Calculated properties

| Formula | Space group | Method | Bulk modulus [GPa] |
|---|---|---|---|
| IrGa₂ | Cmcm | r²SCAN | 180 |
| Ca₂BiVO₆ | Cmc2₁ | r²SCAN | 68 |
| LiScHf₂N₄ | I4̄m2 | r²SCAN | 216 |
| LuSF | P2₁3 | r²SCAN | 91 |